Simulation summary

## Hf3Co2RhAl3 (P-62m, #189)
DFT-r2SCAN results
formation energy: -0.6 eV/atom

## MgPt3O6 (Cmmm, #65)
DFT-r2SCAN results
energy above hull: 0.0 meV/atom
cohesive energy: 4.71 eV/atom
density: 10.46 g/cm³
formation energy with spin-orbit coupling: -1.146 eV/atom